DFT (r2SCAN) run on Cu2AuAlSe4 (#121) finished: real part of the dielectric constant at a wavelength of 633 nm = 0.23, imaginary dielectric function ε_2(633 nm) = 0.73
r²SCAN+U run on KMnHP3O10 (#2) finished: bulk modulus divided by modulus of rigidity = 0.88, longitudinal wave velocity = 4.61 km s⁻¹, v_t = 3.10 km s⁻¹, mean acoustic wave velocity = 3.38 km s⁻¹, T_Debye = 426 K, minimum phonon thermal conductivity = 1.1 W/m·K
r²SCAN+U run on CsIn2NpBr6 (#146) finished: energy separation between the spin-up and spin-down valence band maxima = 0.21 eV, fully spin-polarised energy range at the bottom of the conduction band = 0.58 eV
r²SCAN shifted to the HSE06 gap run on SrMg3(P2O7)2 (#14) finished: long-wavelength limit of the optical refractive index n_∞ = 1.61, electronic dielectric constant = 2.59, index of refraction at 589 nm = 1.62, long-wavelength refractive-index anisotropy = 0.013, birefringence at 589 nm = 0.013, V-number = 87